DFT results

Q: What does r2SCAN meta-GGA give for Zn₃PdMg (P2₁/m, monoclinic)?
A: The elastic constant (C46) is -11.4 GPa.

Task: estimate the r2SCAN+rVV10 result for CsErZnTe3 (Cmcm) (remark: 4f levels left out).
Answer: theoretical least direct gap slope with log volume 1.00 eV and hydrostatic bulk modulus 22.3 GPa